{"formula": "3C-silicon carbide", "sg": "F-43m", "case": "H_i–B_C pair, 3C polytype, charge +1, spin 1/2, about C2v symmetry, nucleus: C with 4 Si at 1.88 to 1.90 Å, 3.1 Å from the atom with the most spin, mean of 2 alike", "xc": "HSE06 hybrid DFT", "remark": "probably depends on the cell's size", "A(¹³C) principal value (smallest in magnitude) [MHz]": 1.02, "¹³C hyperfine principal value A2 (intermediate in magnitude) [MHz]": 1.11, "largest-magnitude principal component of the carbon-13 HFC tensor [MHz]": 26.0, "part of the ¹³C hyperfine constant a_iso due to core-electron spin polarization [MHz]": -9.40}